{"compound": "cubic SiC", "space_group": "#216", "system": "sodium interstitial at the C-core 30-degree Shockley partial, Burgers vector 1/6⟨112⟩, line along ⟨110⟩, glide plane (111), core structure: glide set, with its core atoms paired along the line, one defect per 12.3 Å of line", "method": "HSE06 on r2SCAN geometries", "remark": "the same calculation in r2SCAN missed its lab check in Si", "defect–dislocation binding energy for q = +1, positive for attraction [eV]": 4.48}